Computed values

Compound, Symmetry, Case, Theory, Remark, Result
"hydroxylated monoclinic HfO2(001), with 7.6 bridging OH per nm², then modified (OH replaced by F: 5.7 per nm²)", -, "recoil ejection of Hf from the surface, kick along the outward normal to the Hf atom, which has 4 Hf-O and 2 Hf-F bonds to the surface and lies 1.16 Å below the highest atom, 1.06 nm² cell at 0 K, one trajectory after a recoil of 21.52 eV, the departing fragment being the kicked atoms with any ligands that hung on them, less any that have broken away", r²SCAN molecular dynamics, "may be off, as the trajectory didn't conserve energy well", force opposing the fragment's departure at 110.8 fs -0.44 eV/Å; force opposing the fragment's departure at 136.04 fs 1.76 eV/Å; force opposing the fragment's departure at 166 fs -7.09 eV/Å; force opposing the fragment's departure at 191.5 fs 3.07 eV/Å; force opposing the fragment's departure at 221.5 fs -1.96 eV/Å; force opposing the fragment's departure at 253 fs -1.77 eV/Å
Hf, "P6_3/mmc, no. 194", interstitial Fe (Fe_i) diffusion, DFT (r2SCAN), -, magnetic moment of Fe in the lowest-energy state 0 μ_B; ground-state relaxation volume 14.7 Å^3; shortest Fe-Hf distance in the lowest-energy state 2.38 Å
α-cristobalite SiO2(101) with 4.9 single silanols per nm², -, "band of the O-H stretch of weakly hydrogen-bonded OH bonded to Si (the higher in wavenumber of 2 such; one mode per cell) at the reacting site before the step O-HfI3* + H → O-HfI2* + HI (earlier: HfI4 binds at O-H and loses I as HI), 1.6 nm² cell", DFT (PBEsol), -, mean bond distance of the stretching bonds 0.983 Å
"missing O atom with F added, near the boundary of amorphous ZrO2 on amorphous Al2O3", -, "0.6 Å deep in a-ZrO2, measured from interface 1", DFT (r2SCAN), one site in one model; not checked against measurements, "Eb(F) at constant q = +1 (vs. free F atom, Eb > 0 means bound) 6.48 eV; F binding energy with EF at the conduction band edge of a-ZrO2 (free-atom reference, positive = bound) 5.77 eV"
"ZnO (hexagonal, P63mc) with 6.25% P occupancy on the Zn site (2.6×10²¹ cm⁻³)", -, "periodic array of neutral dopants, undoped r2SCAN lattice, site symmetry m, no SOC", DFT (r2SCAN), the same calculation in HSE06 missed its lab check, electron optical mass parallel to c for the rigid-band host at equal carrier concentration 0.570 m_e; optical mass tensor component normal to c for undoped host bands rigidly filled to the same electron density 0.592 m_e
the third transition state in the aqueous cleavage of the Ge-O bond of Ge(OH)F2-OGe(OH)3 (a cluster model of GeO2) by HF2⁻, -, "3 further explicit waters, etchant at 1 mol/L, associative path; at this point: Ge-O breaks", ωB97M-V/SMD//B3LYP-D4, -, bond order (Wiberg) of the Ge–O linkage to the departing fragment 0.67; IAO charge on the central Ge atom 1.84 e; IAO atomic charge on the departing O atom -0.92 e
"clean Ge(001)-2×1, strained by −1.5% in its plane", -, "reaction SiH3CH3(g) → SiH2CH3* + H* (dissociative adsorption) at the two atoms of one dimer (bare Ge and bare Ge), 2.48 nm² cell", RPBE//r²SCAN+rVV10, not checked against measurements, "precursor-state adsorption energy before reaction (negative = bound) 0.19 eV; reaction energy ΔE, separated reactants → product -0.73 eV"
CH3-covered Ir(100), -, cell cross-section 1.19 nm^2, r²SCAN+rVV10//rev-vdW-DF2, "at best metastable in rev-vdW-DF2; a forced packing, past saturation; lies above a mixture of thinner and denser layers in rev-vdW-DF2", average adsorption energy per adsorbate at a coverage of 12.6 nm⁻² (negative if bound) -1.42 eV